DFT results

trigonal RaCa2As2 (P-3m1) / PET-MAD-S 1.6 (machine-learned potential) / energy of formation: -1.4 eV/atom
cubic FrCsTeCl6 (F-43m) / PBEsol / hole mass (harmonic mean over directions): 2.133 m_e / shear modulus (Hill average): 6.08 GPa / Young's modulus (Hill average): 15.41 GPa / highest zone-centre vibration of the computed cell: 278.4 cm⁻¹ / energy of mixing from Fr2TeCl6 and Cs2TeCl6 in the Fm-3m structure: 0.331 meV/atom / Poisson's ratio (Hill average): 0.268
tetragonal Pd7SnP2Te2 (I4/mmm), As replacing Te, 1 out of 4 / HSE06 (remark: doubtful: the average over energy may be far from the value at the Fermi level itself, and can even change the other way) / density of states within about 0.4 eV of the Fermi level: 0.296 states/eV per atom
SrPbTa2O7 (C2) / HSE06 / calculated band gap: 4.2 eV
Pb3Sn2SeTe4 (Imm2) / PBEsol (remark: doubtful: the gap is so narrow that the bands may be crossed or inverted) / calculated band gap: 0.0 eV
trigonal MgLaIr2Ge2 (P-3m1), (10-10) surface plane, 3.7 Å thin film / HSE06 (remark: doubtful: it includes the strain energy of another functional's geometry) / surface energy: 1.5 J/m2
tetragonal Pu2Pt2In (P4/mbm) / TM (remark: not the ground state) / density of states within about 0.2 eV of the Fermi level: 2.070 states/eV per atom / spin polarisation near the Fermi level: 71.95 % / largest spin moment on one atom: 4.981 μB
orthorhombic Pb4SeTe3 (Cmmm), neutral Pb-site vacancy (next to 2 Se and 4 Te), 32 atoms per supercell, pure elements as reference / SevenNet-l3i5 (machine-learned potential) / defect formation energy: 1.2 eV
Ta2Pd (Fmmm), (010) surface, 12.8 Å film / r²SCAN+SOC (remark: doubtful: it includes the strain energy of another functional's geometry) / surface energy: 2.5 J/m2
hexagonal Sc3Sn4Si (P-6) / r²SCAN / density of states within about 0.4 eV of the Fermi level: 0.564 states/eV per atom
trigonal molybdenum phosphide (P3m1), Sn replacing Mo, 1 out of 18 / PBEsol / density of states within about 0.4 eV of the Fermi level: 0.435 states/eV per atom
hexagonal CaCuBi (P63mc), (10-10) surface plane, 4.0 Å thin film / PBEsol / mean distance to the nearest neighbour: 2.662 Å / distance between the film's outermost nuclei: 2.779 Å / shortest distance between two atoms: 2.528 Å
Mg4PdBi (C2/c), (001) surface, 10.5 Å film / PET-OMat-S (machine-learned potential) / surface energy: 0.7 J/m2
cubic MgFe3O4 (Pm-3m) / PBEsol / density of states within about 0.4 eV of the Fermi level: 0.730 states/eV per atom / spin polarisation near the Fermi level: -80.48 % / shear modulus (Hill average): 66.88 GPa / Young's modulus (Hill average): 179.6 GPa / largest spin moment on one atom: 3.589 μB / energy of mixing from FeO and MgO in the Fm-3m structure: 30.11 meV/atom
Ca6SbP5 (P31m) / PBEsol (remark: doubtful) / refractive index at 589 nm: 3.178 / extinction coefficient at 589 nm: 2.208
Rb2GeClI3 (Immm) / GW (G₀W₀@r²SCAN) / calculated band gap: 1.9 eV
orthorhombic ScWO4 (Cmmm), (010) surface plane, 10.4 Å thin film / MS-PBEl (remark: doubtful: it includes the strain energy of another functional's geometry) / surface energy: 0.6 J/m2
monoclinic wolframite scandium niobate, Na replacing Nb, 1 out of 4 / r²SCAN+D3(BJ)-ATM / net spin moment of the cell: 4 μB / largest spin moment on one atom: 0.804 μB
cubic Ca6AlFeO2 (Fm-3m) / LDA (VWN) / density of states within about 0.4 eV of the Fermi level: 1.012 states/eV per atom / spin polarisation near the Fermi level: -47.85 % / largest spin moment on one atom: 2.710 μB
TiMn2S6, neutral S-site vacancy (next to 3 Mn) in a sheet, 27 atoms per supercell, pure elements as reference / r²SCAN / defect formation energy: 1.1 eV
WRhPt (I4mm), (110) surface, 11.7 Å film / mTASK / work function: 4.4 eV
rhombohedral Sb2Se2Te (R3m), Si replacing Se (6-fold site), 1 out of 14 / rVV10 / substitution energy: 2.3 eV
monoclinic Hf3ZrSe12 (Cm) / rVV10 / energy of formation: -1.0 eV/atom
BaCoRhGe2 (I-4m2) / optPBE-vdW / density of states within about 0.2 eV of the Fermi level: 0.330 states/eV per atom
orthorhombic WMo3S2Te6 (Imm2), neutral Te on the Mo site (next to 6 Te), 24-atom supercell / HSE06 / calculated gap between filled and empty levels: 0.000 eV
rhombohedral Au7Ag6 (R-3m), (10-11) surface plane, 13.9 Å thin film / MVS / calculated band gap: 0.0 eV
orthorhombic CrZrTaC3 (Imm2) / rVV10 / net moment: 0.4 μB/atom
SmCoGe, (100) slab, thickness ≈ 11 Å, Si substituted for the outermost Ge / PBEsol (remark: doubtful) / mean distance to the nearest neighbour: 2.450 Å / height between the outermost atoms: 9.803 Å / distance from a replaced site to the nearest atom of the rest of the film: 2.320 Å
niobium trisulfide-I, Cd replacing Nb (site 1 of 2), 1 out of 8 / r²SCAN+D3(BJ) / substitution energy: 3.4 eV
orthorhombic Ca2Ni2Zn (Immm) / PBEsol / bulk modulus: 68 GPa
monoclinic LiSr2Fe2N3 (C2/c), neutral N-site vacancy (6-fold site), 32-atom supercell / PBEsol / mean outward shift of the defect site's first shell of neighbours: 0.007 Å / largest shift of a host atom: 0.161 Å
CuZn8 (I4/mmm), In substituting for Zn (next to 2 Cu and 10 Zn), 1 in 24 / MS-PBEl (remark: doubtful: it includes the strain energy of another functional's geometry) / substitution energy: 0.7 eV